| Compound | System | Method | Remark | C_Q(⁷¹Ga) [MHz] | η (EFG) |
|---|---|---|---|---|---|
| low-density amorphous InGaZnO4 (5.53 g/cm³) | Ga atom (bonded to 4 O; 2.42 Å from the defect) at interstitial H (charge -1; as a hydroxyl; nearest metals Ga at 2.4 Å, Zn at 2.5 Å, In at 3.1 Å, Ga at 3.4 Å and Zn at 3.6 Å) | DFT (r2SCAN) | such values missed their lab check; a learned potential made the glass; metals trap two of the electrons, and in HSE06 such forms are almost never as stable as charge +1; includes a lasting rearrangement of the glass | -19.6 | 0.82 |